| crystal | space group | case | theory | result |
|---|---|---|---|---|
| Sn<sub>3</sub>Te<sub>2</sub>S<sub>2</sub> | P-1 | - | HSE06 | electronic density of states near the Fermi level (within about 0.4 eV) 0.311 states/eV per atom |
| SrPdAuAs2 | P4/nmm | (100) surface, 8.9 Å film | r2SCAN | E<sub>vac</sub> − E<sub>F</sub> 4.0 eV |
| MnNi5 | Cmmm | (100) surface, 5.2 Å film | PBEsol | net magnetic moment μ 1.1 μ_B/atom |
| Ti<sub>6</sub>PtSn intermetallic | Pm-3 | - | PBEsol | electronic density of states near the Fermi level (within about 0.4 eV) 1.169 states/eV per atom |